First-principles data

As2MgO6 (P-31m, #162) by PET-OMAD-S (machine-learned potential) → single-crystal elastic constant C44 58.85 GPa, VRH Poisson's ratio 0.254, longitudinal sound velocity vl (polycrystalline) 7.127 km s⁻¹, speed of sound (shear waves, polycrystal) 4.093 km s⁻¹, Debye temperature from elastic constants 622.8 K
cadmium mercury zinc sulfide CdHgZn3S5 (R3m, #160) by PET-OMAD-S (machine-learned potential) → single-crystal elastic constant C44 21.82 GPa, VRH Poisson's ratio 0.338, longitudinal sound velocity vl (polycrystalline) 4.391 km s⁻¹, speed of sound (shear waves, polycrystal) 2.174 km s⁻¹, Debye temperature from elastic constants 261.6 K
potassium lithium copper phosphide KLi2Cu3P2 (R-3m, #166) by PBEsol → single-crystal elastic constant C44 39.23 GPa, VRH Poisson's ratio 0.254, longitudinal sound velocity vl (polycrystalline) 4.513 km s⁻¹, speed of sound (shear waves, polycrystal) 2.592 km s⁻¹, Debye temperature from elastic constants 333.4 K
indium gallium aluminum antimonide InGa2AlSb4 (R3m, #160) by PBEsol → single-crystal elastic constant C44 23.82 GPa, VRH Poisson's ratio 0.275, Vickers hardness (empirical model) 3.933 GPa, longitudinal sound velocity vl (polycrystalline) 3.985 km s⁻¹, speed of sound (shear waves, polycrystal) 2.221 km s⁻¹, Debye temperature from elastic constants 236.4 K
Bi2ScSi2Zr (P4mm, #99) by PET-MAD-S 1.6 (machine-learned potential) → single-crystal elastic constant C44 61.21 GPa, VRH Poisson's ratio 0.240, longitudinal sound velocity vl (polycrystalline) 4.370 km s⁻¹, speed of sound (shear waves, polycrystal) 2.556 km s⁻¹, Debye temperature from elastic constants 301.4 K
Ta-W-Nb compound Ta2WNb (F-43m, #216) by PBEsol → single-crystal elastic constant C44 66.98 GPa, VRH Poisson's ratio 0.359, longitudinal sound velocity vl (polycrystalline) 4.570 km s⁻¹, speed of sound (shear waves, polycrystal) 2.143 km s⁻¹, Debye temperature from elastic constants 279.4 K
tungsten molybdenum aluminum carbide WMo2AlC2 (P6_3/mmc, #194) by SevenNet-0 (machine-learned potential) → single-crystal elastic constant C44 60.62 GPa, VRH Poisson's ratio 0.380, longitudinal sound velocity vl (polycrystalline) 4.790 km s⁻¹, speed of sound (shear waves, polycrystal) 2.105 km s⁻¹, Debye temperature from elastic constants 306.1 K
AgCdCuGeSe4 (I-4, #82) by PBEsol → single-crystal elastic constant C44 26.87 GPa, VRH Poisson's ratio 0.359, longitudinal sound velocity vl (polycrystalline) 3.869 km s⁻¹, speed of sound (shear waves, polycrystal) 1.816 km s⁻¹, Debye temperature from elastic constants 210.7 K
CdPbBi2 (I-42d) by PET-OMAD-S (machine-learned potential) → single-crystal elastic constant C44 13.02 GPa, ω_max(Γ) of the simulation cell 135.7 cm^-1, VRH Poisson's ratio 0.387, longitudinal sound velocity vl (polycrystalline) 2.403 km s⁻¹, speed of sound (shear waves, polycrystal) 1.031 km s⁻¹, Debye temperature from elastic constants 102.3 K
In4P3Sb (R3m) by PET-MAD-S 1.6 (machine-learned potential) → single-crystal elastic constant C44 23.84 GPa, VRH Poisson's ratio 0.302, Vickers hardness (empirical model) 3.979 GPa, longitudinal sound velocity vl (polycrystalline) 4.301 km s⁻¹, speed of sound (shear waves, polycrystal) 2.289 km s⁻¹, Debye temperature from elastic constants 251.3 K
molybdenum gallium carbide Mo2GaC (P-6m2, #187) by PET-OMAD-S (machine-learned potential) → single-crystal elastic constant C44 136.2 GPa, VRH Poisson's ratio 0.266, longitudinal sound velocity vl (polycrystalline) 6.445 km s⁻¹, speed of sound (shear waves, polycrystal) 3.637 km s⁻¹, Debye temperature from elastic constants 515.4 K
lead hafnium titanium oxide Pb2HfTiO6 (R3, #146) by MACE-MPA-0 (machine-learned potential) (remark: doubtful: it relaxed to a cell whose proportions differ from the given one's by over 8%) → single-crystal elastic constant C44 1.96 GPa, VRH Poisson's ratio 0.263, longitudinal sound velocity vl (polycrystalline) 2.550 km s⁻¹, speed of sound (shear waves, polycrystal) 1.445 km s⁻¹, Debye temperature from elastic constants 181.1 K
sodium niobium sulfide NaNbS2 (P6_3/mmc, #194) by PET-OMAD-S (machine-learned potential) → single-crystal elastic constant C44 42.08 GPa, VRH Poisson's ratio 0.246, longitudinal sound velocity vl (polycrystalline) 5.733 km s⁻¹, speed of sound (shear waves, polycrystal) 3.329 km s⁻¹, Debye temperature from elastic constants 423.3 K
Ca2Hf2La4NO (I4/mmm, #139) by PET-OMat-S (machine-learned potential) → single-crystal elastic constant C44 39.50 GPa, VRH Poisson's ratio 0.259, longitudinal sound velocity vl (polycrystalline) 3.861 km s⁻¹, speed of sound (shear waves, polycrystal) 2.202 km s⁻¹, Debye temperature from elastic constants 247.9 K
As2Ga4PSb (I-4, #82) by SevenNet-0 (machine-learned potential) → single-crystal elastic constant C44 27.71 GPa, VRH Poisson's ratio 0.317, Vickers hardness (empirical model) 3.506 GPa, longitudinal sound velocity vl (polycrystalline) 4.163 km s⁻¹, speed of sound (shear waves, polycrystal) 2.157 km s⁻¹, Debye temperature from elastic constants 248.6 K
Cd4S5Se3Zn4 (P3m1, #156) by PET-MAD-S 1.6 (machine-learned potential) → single-crystal elastic constant C44 17.16 GPa, VRH Poisson's ratio 0.343, longitudinal sound velocity vl (polycrystalline) 4.247 km s⁻¹, speed of sound (shear waves, polycrystal) 2.075 km s⁻¹, Debye temperature from elastic constants 242.0 K